| compound | symmetry | case | method | result |
|---|---|---|---|---|
| Fe5Ni3Pt2 | P2/m | at p = 4 GPa | DFT (PBEsol) | longest distance from Fe to its first shell of neighbours 2.674 Å; change in volume -1.730 % |
| AuFeTe2 | Cm | +1.5% uniaxial strain parallel to [100] | DFT (PBEsol) | longest distance from Fe to its first shell of neighbours 2.552 Å; mean transverse strain -0.615 % |
| B2Fe3Ni | Fmm2 | biaxial ε_∥ = -2%, (001) plane | DFT-LDA | longest distance from Fe to its first shell of neighbours 2.697 Å; strain normal to the (001) plane 2.235 % |
| Sr3Fe2O5 | Immm | -0.5% biaxial strain in the (001) plane | DFT (PBEsol) | longest distance from Fe to its first shell of neighbours 1.916 Å; strain normal to the (001) plane 0.277 % |
| Fe2Mn | C2/m | biaxial ε_∥ = +0.75%, (001) plane | DFT (PBEsol) | longest distance from Fe to its first shell of neighbours 2.502 Å; strain normal to the (001) plane -0.440 % |
| CoFe3 | Cmmm | -0.8% uniaxial strain parallel to [100] | DFT (PBEsol) | longest distance from Fe to its first shell of neighbours 2.431 Å; mean transverse strain 0.276 % |
| B4Fe3Mn | Pm | biaxial ε_∥ = -1%, (001) plane | DFT (PBEsol) | longest distance from Fe to its first shell of neighbours 2.146 Å; strain normal to the (001) plane 1.133 % |
| Co2FeGa | Cmmm | biaxial ε_∥ = +3%, (001) plane | DFT (PBEsol) | longest distance from Fe to its first shell of neighbours 2.474 Å; strain normal to the (001) plane -3.493 % |
| CoFe | Cmmm | at p = 2 GPa | DFT (PBEsol) | longest distance from Fe to its first shell of neighbours 2.419 Å; change in volume -0.916 % |
| Fe3Ni2Pt | C2/m | biaxial ε_∥ = +1%, (001) plane | DFT (PBE) | longest distance from Fe to its first shell of neighbours 2.657 Å; strain normal to the (001) plane -1.022 % |
| Co2FeMn | P2/m | biaxial ε_∥ = +1.2%, (010) plane | DFT (PBEsol) | longest distance from Fe to its first shell of neighbours 2.460 Å; strain normal to the (010) plane -0.870 % |
| C2CoFeLu2 | Pmmm | biaxial ε_∥ = +1.2%, (100) plane | DFT (PBEsol) | longest distance from Fe to its first shell of neighbours 1.823 Å; strain normal to the (100) plane -0.332 % |
| BFeNi | Ima2 | -1.2% uniaxial strain parallel to [010] | DFT (PBEsol) | longest distance from Fe to its first shell of neighbours 2.682 Å; mean transverse strain 0.372 % |
| Fe5Ni3 | C2 | -1.5% uniaxial strain parallel to [010] | DFT (PBEsol) | longest distance from Fe to its first shell of neighbours 2.600 Å; mean transverse strain 0.576 % |
| Fe3NiPdPt | Amm2 | -1.6% uniaxial strain parallel to [100] | DFT (PBE) | longest distance from Fe to its first shell of neighbours 2.827 Å; mean transverse strain 0.413 % |
| FeMo2 | Fmmm | +1% uniaxial strain parallel to [001] | DFT (PBE) | longest distance from Fe to its first shell of neighbours 3.137 Å; mean transverse strain -0.275 % |
| FeCo2 | C2/m | +3% biaxial strain in the (001) plane | DFT (PBEsol) | longest distance from Fe to its first shell of neighbours 2.554 Å; strain normal to the (001) plane -3.777 % |
| FeNiB2 | Amm2 | -1.2% biaxial strain in the (001) plane | DFT (PBE) | longest distance from Fe to its first shell of neighbours 2.135 Å; strain normal to the (001) plane 0.956 % |
| FeMnNi | Cm | +1.5% uniaxial strain parallel to [010] | DFT (PBE) | longest distance from Fe to its first shell of neighbours 2.539 Å; mean transverse strain -0.284 % |
| Fe2OSe | Cmmm | +1% biaxial strain in the (001) plane | DFT (PBEsol) | longest distance from Fe to its first shell of neighbours 1.939 Å; strain normal to the (001) plane -1.831 % |
| HFeO2 | Pmn21 | - | DFT-LDA | longest distance from Fe to its first shell of neighbours 1.912 Å |
| FeMnNi2 | Pmmm | biaxial ε_∥ = -0.75%, (010) plane | DFT (PBEsol) | longest distance from Fe to its first shell of neighbours 2.480 Å; strain normal to the (010) plane 0.736 % |
| FeNi6Pt | Pmm2 | biaxial ε_∥ = +1%, (001) plane | DFT (PBEsol) | longest distance from Fe to its first shell of neighbours 2.542 Å; strain normal to the (001) plane -0.907 % |
| FeSb2Sc3Y3 | Amm2 | -1% uniaxial strain parallel to [010] | r2SCAN meta-GGA | longest distance from Fe to its first shell of neighbours 2.909 Å; mean transverse strain 0.269 % |